orthorhombic LaScO3 (Pnma)
functional: an optimally tuned hybrid (PBE-based)
tuned short-range exact-exchange mixing parameter: 24.4 %
second central moment of the Wannier function used in the tuning procedure: 1.44 Å²